First-principles data

PBEsol gives CdHgSTe [P3m1] (+1% biaxial strain in the (0001) plane) a lowest zone-center optical phonon frequency (negative if imaginary) of 23.18 cm⁻¹. LDA predicts that HfZrS4 [P-4m2] has a lowest zone-center optical phonon frequency (negative if imaginary) of -60.54 cm⁻¹. PBE predicts that WGe [P-6m2] has a lowest zone-center optical phonon frequency (negative if imaginary) of 212.3 cm⁻¹. PBE gives Sc2O3 [P6/mmm] a lowest zone-center optical phonon frequency (negative if imaginary) of 145.1 cm⁻¹ and a relative permittivity ε<sub>r</sub> (electronic contribution, averaged over directions) of 4.077. In the lab, Sc2O3 (Ia-3) shows an electronic permittivity of 4 (from n squared). PET-OMat-S (machine-learned potential) predicts that Al4Sb3N [P-43m] (on the lattice of Ga4Sb3N) has a lowest zone-center optical phonon frequency (negative if imaginary) of 84.66 cm⁻¹. PBE predicts that ordered Mg<sub>0.5</sub>Zn<sub>0.5</sub>O [P3m1] has a lowest zone-center optical phonon frequency (negative if imaginary) of 128.5 cm⁻¹ and a relative permittivity ε<sub>r</sub> (electronic contribution, averaged over directions) of 3.770. MACE-MPA-0 (machine-learned potential) predicts that Y<sub>2</sub>ScAlO<sub>6</sub> [P-6m2] has a lowest zone-center optical phonon frequency (negative if imaginary) of 100.4 cm⁻¹. PBEsol gives hcp elemental cadmium (-1.5% biaxial strain in the (0001) plane) (remark: doubtful: the k-mesh, or the interpolation on it, may be too coarse) a lowest zone-center optical phonon frequency (negative if imaginary) of 40.91 cm⁻¹. PBE predicts that copper monoxide (CuO) [P4<sub>2</sub>/mmc] (+1.2% uniaxial strain along [001]) has a lowest zone-center optical phonon frequency (negative if imaginary) of 174.4 cm⁻¹. r2SCAN predicts that alumotantite (aluminum orthotantalate) has a lowest zone-center optical phonon frequency (negative if imaginary) of 89.77 cm⁻¹. PBE predicts that SnSi4Ge5 [I-4m2] (-1.2% biaxial strain in the (001) plane) has a lowest zone-center optical phonon frequency (negative if imaginary) of 50.85 cm⁻¹. SevenNet-l3i5 (machine-learned potential) predicts that α-germanium(II) telluride [R3m] (at 1.5 GPa) has a lowest zone-center optical phonon frequency (negative if imaginary) of 92.41 cm⁻¹. SevenNet-0 (machine-learned potential) gives anti-CdI2-type ditantalum carbide (+2% biaxial strain in the (0001) plane, other dimensions held) a lowest zone-center optical phonon frequency (negative if imaginary) of 117.7 cm⁻¹. PBEsol predicts that PbSi<sub>2</sub>C<sub>3</sub> [I-4m2] has a lowest zone-center optical phonon frequency (negative if imaginary) of 141.4 cm⁻¹. AM05 predicts that CoAl<sub>3</sub> [Pm-3m] has a lowest zone-center optical phonon frequency (negative if imaginary) of 157.8 cm⁻¹. MACE-MPA-0 (machine-learned potential) gives Na<sub>2</sub>TaNbO<sub>6</sub> [Cm] a lowest zone-center optical phonon frequency (negative if imaginary) of 61.93 cm⁻¹.